At the r2SCAN level, a neutral Sc vacancy (14-fold site) in Sc3Pd4Ag [R-3m] (32-atom cell) shows a density of states within about 0.4 eV of the Fermi level of 0.538 states/eV per atom. At the HSE06 level, a neutral O vacancy (site 3 of 3) in Ni2P2O7 [C2/m] (33-atom cell) (remark: not the ground state) shows a mean outward shift of the defect site's first shell of neighbours of 0.043 Å and a largest shift of a host atom of 0.815 Å. At the r2SCAN level, an atomically thin sheet of In4TeSe2S shows a formation energy of -0.62 eV/atom. At the r2SCAN level, a neutral vacant As site (site 2 of 7) in In4Ga3As7 [P1] (28 atoms per supercell, pure elements as reference) shows a formation energy of 3.09 eV. At the r2SCAN+SOC level, a neutral Ga-on-Zn antisite in TiZnGa [P-6m2] (36-atom cell, from the pure elements) (remark: doubtful: it includes the strain energy of another functional's geometry) shows a formation energy of -0.11 eV. According to HSE12s, a neutral vacant vanadium site (site 5 of 7) in V13Cr3 [Amm2] (periodic cell with 32 atoms) has a density of states within about 0.4 eV of the Fermi level of 0.964 states/eV per atom. According to BLYP, Ru at the Co position (site 2 of 2) in CaCo2P2 [P3221] (1 out of 12) (remark: doubtful: it includes the strain energy of another functional's geometry) has a substitution energy of 0.21 eV. According to r2SCAN+D3(BJ)-ATM, a neutral H interstitial in Ag9Cu3Sn4 [Pm] (32 atoms per supercell, pure elements as reference) has a formation energy of 0.70 eV. At the r2SCAN level, Cs3RbPb4Br12 [Im-3m] shows an electron effective mass of 0.23 m_e. At the r2SCAN level, LaAgGa2In [F222] shows a density of 7.606 g/cm³, a mean distance to the nearest neighbour of 2.737 Å and a mean distance from In to its 4 nearest neighbours of 2.719 Å. According to r2SCAN, Cd at the Ga position in Ca2AuGa [Fm-3m] (1 out of 8) has a density of states within about 0.4 eV of the Fermi level of 0.538 states/eV per atom. At the PET-OMAD-S (machine-learned potential) level, the (001) surface plane of TiNb [P4/nmm] (6.4 Å slab) shows a surface energy of 1.61 J/m2.